DFT-LDA predicts that Mo2PtS3Se3 (space group P3m1) (remark: doubtful: it includes the strain energy of another functional's geometry) has an E_form of -0.51 eV per atom. optB86b-vdW predicts that Al2GaIn2Sb5 (space group I-4m2) (remark: doubtful: it includes the strain energy of another functional's geometry) has an E_form of -0.10 eV per atom. r2SCAN meta-GGA gives SnCu5 (space group F-43m) an E_form of 0.09 eV per atom. PET-OMat-S (machine-learned potential) gives InAgAu2Ni (space group P3m1) an E_form of -0.01 eV per atom. optPBE-vdW predicts that Rh6Os3Nb2Ta (space group C2/m) has an E_form of -0.39 eV per atom. OFR2 predicts that BiTl3Te4 (space group I4/mmm) has an E_form of -0.23 eV per atom. MACE-MPA-0 (machine-learned potential) predicts that ZnHf2Mg (space group P4mm) has an E_form of -0.10 eV per atom. r2SCAN meta-GGA predicts that AuAg2Pd3O6 (space group P2/m) has an E_form of -0.39 eV per atom. r²SCAN+rVV10 gives Hg3Cd3Se2S4 (space group Cm) an E_form of -0.51 eV per atom. WC gives TaNb2N3 (space group P4/mmm) an E_form of -0.98 eV per atom. r²SCAN+D3(BJ)-ATM predicts that PtAgRbF6 (space group P312) (remark: doubtful: it includes the strain energy of another functional's geometry) has an E_form of -1.89 eV per atom. DFT-LDA predicts that Ag2RhNb (space group P4/mmm) has an E_form of 0.15 eV per atom. PET-OMat-S (machine-learned potential) predicts that MnAs2 (space group Pnnm) has an E_form of -0.20 eV per atom. AM05 gives Bi2Ca (space group Cmcm) (remark: doubtful: it includes the strain energy of another functional's geometry) an E_form of -0.56 eV per atom. rVV10 predicts that MoHf2N (space group Immm) (remark: doubtful: it includes the strain energy of another functional's geometry) has an E_form of -0.63 eV per atom. DFT (PBEsol) gives CaNaP (space group F-43m) an E_form of -0.82 eV per atom. DFT-LDA predicts that Zn2AgZr3 (space group P4mm) (remark: doubtful: it relaxed to a cell whose proportions differ from the given one's by over 8%) has an E_form of -0.18 eV per atom. DFT-LDA predicts that AgNaPo (space group P4/nmm) has an E_form of -0.41 eV per atom. rMS-RPBEl predicts that Cu2Nb (space group I4/mmm) has an E_form of 0.06 eV per atom. MACE-MPA-0 (machine-learned potential) gives InSr2NaI5Br (space group P1) an E_form of -1.57 eV per atom. rVV10 predicts that SnSb2Se2Te2 (space group R3m) has an E_form of -0.21 eV per atom. r2SCAN meta-GGA gives NbZr5C2N4 (space group Amm2) an E_form of -1.15 eV per atom. HSE06 hybrid DFT gives BiNb6Sb (space group Pm-3) (remark: doubtful: it includes the strain energy of another functional's geometry) an E_form of -0.28 eV per atom. WC gives In2SiGeO6 (space group P31m) an E_form of -1.71 eV per atom. r²SCAN+SOC gives Mg2Sc4Pd3Zn3 (space group Imm2) (remark: doubtful: it includes the strain energy of another functional's geometry) an E_form of -0.60 eV per atom. AM05 predicts that Ba6SSe3Te2 (space group C2/m) (remark: doubtful: it includes the strain energy of another functional's geometry) has an E_form of -1.92 eV per atom. DFT (PBEsol) gives SrB2C2 (space group P4/mbm) an E_form of -0.30 eV per atom. DFT (PBEsol) predicts that Al2CuZr (space group P4/mmm) has an E_form of -0.44 eV per atom. DFT (PBEsol) gives NiLaSb (space group P63/mmc) an E_form of -0.88 eV per atom. r²SCAN+rVV10 predicts that calcium selenate (space group I41/amd) has an E_form of -1.87 eV per atom. Experiment gives CaSeO4 (phase not stated) a formation enthalpy of -1120 kJ/mol. AM05 gives CuInSn (space group P63mc) an E_form of 0.05 eV per atom. HSE06 hybrid DFT predicts that TaZrCo4Si4 (space group Cmmm) has an E_form of -0.51 eV per atom.